Calculated properties

crystal, system, method, remark, result
otherwise H-covered 4H-SiC(000-1), "reaction C2H4(g) → C2H4* (addition to dangling bonds; one C atom bonds to the bare site) at a bare C atom, a neighbouring C bears H, 0.98 nm² cell", transition-state theory on r2SCAN+rVV10, this method missed its lab check on barriers, "log10 of the rate of crossing the barrier in s⁻¹ (from the gas at 1 Torr, per free site, 1100 °C) 3.0; log10 of the rate of crossing the barrier in s⁻¹ (from the gas at 1 Torr, per free site, 1350 °C) 3.0; log10 of the rate of crossing the barrier in s⁻¹ (from the gas at 1 Torr, per free site, 1600 °C) 3.1"
"SiO₂ (amorphous, OH surface density 4.1/nm²)", "etch step (*O)2SiCl2 + HF(g) → (*O)SiCl2F + *OH (HF breaking the Si-O back bond; once the site has reacted with 1 HCl), at the Si that starts bonded to O at 1.60, O at 1.61, Cl at 2.02 and Cl at 2.04 Å, whose 1.61 Å bond breaks, 1.45 nm² cell", transition-state theory on HSE06-D3(BJ)//r2SCAN+rVV10 with a ωB97M-V cluster correction, "r2SCAN+rVV10 missed its lab check on barriers; one patch of a glass that a learned potential made; one site of one small amorphous model; the surface is metastable, as it has a lower form", "log10 of the rate of crossing the barrier in s⁻¹ (from the gas at 1 Torr, per free site, 25 °C) -12.5; log10 of the rate of crossing the barrier in s⁻¹ (from the gas at 1 Torr, per free site, 250 °C) -6.2; log10 of the rate of crossing the barrier in s⁻¹ (from the gas at 1 Torr, per free site, 600 °C) -2.8; log10 of the rate constant of crossing the barrier in s⁻¹ (from the adsorbed state, 25 °C) -12.4; log10 of the rate constant of crossing the barrier in s⁻¹ (from the adsorbed state, 250 °C) -1.9; log10 of the rate constant of crossing the barrier in s⁻¹ (from the adsorbed state, 600 °C) 3.7"
β-Si3N4(0001) with 6.0 NH2 and 6.0 NH per nm², "etch step (*N)2SiF2 + H(g) → (*N)SiF2• + *NH (H• breaking the Si-N back bond, from the N side; once the site has reacted with 1 HF; the site also has a dative bond to *NH2), 1.50 nm² cell", transition-state theory on HSE06-D3(BJ)//r2SCAN+rVV10, this method missed its lab check on barriers; semilocal DFT tends to lower or remove radicals' barriers, "log10 of the rate of crossing the barrier in s⁻¹ (from the gas at 1 Torr, per free site, 25 °C) -6.4; log10 of the rate of crossing the barrier in s⁻¹ (from the gas at 1 Torr, per free site, 250 °C) -1.6; log10 of the rate of crossing the barrier in s⁻¹ (from the gas at 1 Torr, per free site, 600 °C) 0.9"
otherwise H-covered Si(001)-2×1 with rebonded SB steps, "reaction SiHCl3(g) → SiCl3* + H* (dissociative adsorption) at the two atoms of the upper terrace's last dimer (bare Si and bare Si), 4.73 nm² cell", transition-state theory on r2SCAN+rVV10, this method missed its lab check on barriers, "log10 of the rate of crossing the barrier in s⁻¹ (from the gas at 1 Torr, per free site, 400 °C) 0.4; log10 of the rate of crossing the barrier in s⁻¹ (from the gas at 1 Torr, per free site, 600 °C) 0.6; log10 of the rate of crossing the barrier in s⁻¹ (from the gas at 1 Torr, per free site, 800 °C) 0.8; log10 of the rate of crossing the barrier in s⁻¹ (from the gas at 1 Torr, per free site, 1000 °C) 1.0; log10 of the rate constant of crossing the barrier in s⁻¹ (from the adsorbed state, 400 °C) 9.0; log10 of the rate constant of crossing the barrier in s⁻¹ (from the adsorbed state, 600 °C) 9.6"
F-covered amorphous HfO₂ (6.7 F atoms/nm²), "ligand transfer F* + SiCl4 → Cl* + SiFCl3, which hands Cl to a top Hf atom (originally bonded to 5 F and 1 O), 1.19 nm² cell", transition-state theory on RPBE//r2SCAN+rVV10, "r2SCAN+rVV10 missed its lab check on barriers; one patch of a glass that a learned potential made; the surface is metastable, as it has a lower form", "log10 of the rate of crossing the barrier in s⁻¹ (from the gas at 1 Torr, per free site, 150 °C) -13.1; log10 of the rate of crossing the barrier in s⁻¹ (from the gas at 1 Torr, per free site, 250 °C) -10.5; log10 of the rate of crossing the barrier in s⁻¹ (from the gas at 1 Torr, per free site, 350 °C) -8.7"
otherwise H-terminated Ge(001)-(2×1), "reaction SiHCl3(g) → SiHCl2* + Cl* (dissociative adsorption; SiHCl2 goes to the Ge atom and Cl to the Si atom) at the two atoms of one dimer (bare Ge and bare Si), 2.56 nm² cell", transition-state theory on r2SCAN+rVV10, this method missed its lab check on barriers, "log10 of the rate of crossing the barrier in s⁻¹ (from the gas at 1 Torr, per free site, 300 °C) 1.5; log10 of the rate of crossing the barrier in s⁻¹ (from the gas at 1 Torr, per free site, 400 °C) 1.5; log10 of the rate of crossing the barrier in s⁻¹ (from the gas at 1 Torr, per free site, 500 °C) 1.4; log10 of the rate constant of crossing the barrier in s⁻¹ (from the adsorbed state, 300 °C) 9.3; log10 of the rate constant of crossing the barrier in s⁻¹ (from the adsorbed state, 400 °C) 9.7; log10 of the rate constant of crossing the barrier in s⁻¹ (from the adsorbed state, 500 °C) 10.0"